orthorhombic NaSn₃P₃ (Pmc2₁, #26) / r2SCAN / net magnetic moment: 0.00 μB/atom
MoSi2 (Fddd) / r2SCAN / bulk modulus: 218 GPa; vs observed: MoSi2 (tetragonal, I4/mmm): bulk modulus 188.7 GPa (298 K, sample density 5.966 g/cm3, about 95% dense)
ZnSiAs2 (R3m) / r²SCAN+rVV10 / volume: 21.5 Å³/atom
orthorhombic Pd₂P₃S (Pbcn, #60) / r²SCAN+rVV10 / bulk modulus: 91 GPa